With r2SCAN, we obtain for Mo$_{3}$Ge$_{2}$ [P321] a V/N of 16.5 A^3/atom.
With r2SCAN+U, we obtain for YPtCrO5 [I4/mmm] a V/N of 14.7 A^3/atom.
Calculations on InTi$_{2}$RuO$_{5}$ [P2$_{1}$/m] with r2SCAN+U yield a V/N of 13.1 A^3/atom.
With r2SCAN, we obtain for YW4B [P21/c] a V/N of 16.5 A^3/atom.
Calculations on GeV$_{2}$O$_{7}$ [P-42$_{1}$m] with r2SCAN+rVV10 yield a V/N of 14.1 A^3/atom.
With r2SCAN+rVV10, we obtain for MgSb$_{2}$S$_{4}$ [Pnma] a V/N of 22.7 A^3/atom.
With r2SCAN, we obtain for Ni$_{7}$Cu [Fm-3m] a V/N of 10.6 A^3/atom.
Calculations on AlZr$_{2}$Se$_{6}$ [C2/m] with r2SCAN+rVV10 yield a V/N of 25.2 A^3/atom.